crystal; symmetry; case; method; remark; result
rhombohedral AlB₅N₆; R3; at 6 GPa; PBEsol; -; hole mass (harmonic mean over directions) 0.758 m_e
cubic CsTlCl₃; Fm3̄m; -; LDA; doubtful: the gap is so narrow that the bands may be inverted; hole mass (harmonic mean over directions) 0.469 m_e
YLuSi2O7; C2; -; PBEsol; -; "hole mass (harmonic mean over directions) 2.573 m_e; shear modulus (Hill average) 62.33 GPa; Young's modulus (Hill average) 164.0 GPa; Poisson's ratio (Hill average) 0.316; longitudinal speed of sound in a polycrystal 6.730 km/s"
willemite-II Si3N4; I-43d; +1% biaxial strain in the (001) plane; GFN1-xTB (tight binding); doubtful; hole mass (harmonic mean over directions) 2.439 m_e
monoclinic CsBi; P2₁/c; +6.75% shear, axes [001] and [010]; r2SCAN; -; hole mass (harmonic mean over directions) 0.588 m_e
monoclinic Zn₄Se₃Te; Cm; -; PBEsol; -; hole mass (harmonic mean over directions) 0.230 m_e
orthorhombic KScSn₂O₆; Amm2; -; LDA; -; hole mass (harmonic mean over directions) 1.633 m_e
rhombohedral GaB₃SbN₃; R3m; -; PBE+D3; doubtful; hole mass (harmonic mean over directions) 1.560 m_e
trigonal InAlSb₂; P3m1; +1% [112̄0] uniaxial strain; r2SCAN; -; "hole mass (harmonic mean over directions) 0.139 m_e; energy relative to the unstrained cell 0.720 meV/atom; uniaxial stress, positive in tension 0.709 GPa"
tetragonal Al₄AsSb₃; I4̄2m; under biaxial strain of -2.4% in the (001) plane; SCAN; -; "hole mass (harmonic mean over directions) 0.207 m_e; energy relative to the unstrained cell 9.932 meV/atom; mean in-plane stress, positive in tension -2.447 GPa"
orthorhombic Mg₂Zn₂SeTe₃; Fmm2; -; PBE; -; hole mass (harmonic mean over directions) 0.325 m_e
rhombohedral B₂NP; R3m; -; r2SCAN; -; hole mass (harmonic mean over directions) 0.290 m_e
Al2SeS; P-6m2; +3% biaxial strain in the (0001) plane; PBEsol+D3(BJ); -; "hole mass (harmonic mean over directions) 0.399 m_e; energy relative to the unstrained cell 14.43 meV/atom; mean in-plane stress, positive in tension 3.470 GPa"
Hf2ZrSiO8; Amm2; -; TPSS; doubtful; hole mass (harmonic mean over directions) 4.393 m_e
monoclinic SnCdO₂; Cm; -; LDA; -; hole mass (harmonic mean over directions) 1.995 m_e
Ga₂SeS; -; 2D form, biaxial in-plane strain ε = -1%; LDA; doubtful; hole mass (harmonic mean over directions) 0.253 m_e
orthorhombic InB₇N₈; Cmm2; -; LDA; -; hole mass (harmonic mean over directions) 0.707 m_e
orthorhombic Pb₂ZrTiO₆; Amm2; -; revTPSS; -; hole mass (harmonic mean over directions) 0.537 m_e
orthorhombic Ge₄Sn₂S₄TeSe; Amm2; -; PBE; -; hole mass (harmonic mean over directions) 0.165 m_e
rhombohedral Zr₂PtNiSn₂; R3m; -; PBEsol; -; hole mass (harmonic mean over directions) 0.593 m_e
rutile GeO₂; P4₂/mnm; -; PBEsol; -; hole mass (harmonic mean over directions) 1.278 m_e
orthorhombic Ga₃P₂As; Imm2; -1.2% [001] uniaxial strain; r2SCAN; -; "hole mass (harmonic mean over directions) 0.194 m_e; energy relative to the unstrained cell 0.958 meV/atom; uniaxial stress, positive in tension -1.145 GPa"
monoclinic SrLa₂P₂Cl₂; Cc; -; PBE; -; hole mass (harmonic mean over directions) 0.675 m_e
GaAlB2N4; P3m1; -; PBEsol; -; hole mass (harmonic mean over directions) 1.100 m_e
orthorhombic SiC₃; Imm2; uniaxial [100] strain of +3%, laterally clamped; GLLB-SC; -; hole mass (harmonic mean over directions) 0.379 m_e
tetragonal ScInN₂; P4/mmm; -; PBEsol; -; "hole mass (harmonic mean over directions) 0.506 m_e; shear modulus (Hill average) 121.1 GPa; Young's modulus (Hill average) 300.9 GPa; elastic constant C11 383.5 GPa; elastic constant C12 82.29 GPa"
monoclinic Ga₂AsP; Cm; +1% [001] uniaxial strain; revPBE+D3; -; hole mass (harmonic mean over directions) 0.194 m_e
rhombohedral InGaAl₂O₆; R3; at 7.5 GPa; rSCAN; doubtful; hole mass (harmonic mean over directions) 1.821 m_e
TlInI2; P4/mmm; -; r2SCAN+rVV10; doubtful; hole mass (harmonic mean over directions) 0.275 m_e
YTaO4; P21/c; -; PBE; doubtful; hole mass (harmonic mean over directions) 2.208 m_e
monoclinic Ge₅Si₁₁; Pm; under biaxial strain of +0.5% in the (001) plane; GFN1-xTB (tight binding); -; "hole mass (harmonic mean over directions) 0.241 m_e; energy relative to the unstrained cell 0.597 meV/atom; mean in-plane stress, positive in tension 0.834 GPa"
monoclinic TaVSe₅; Pm; -; LDA; doubtful: the gap is so narrow that the bands may be inverted; hole mass (harmonic mean over directions) 1.492 m_e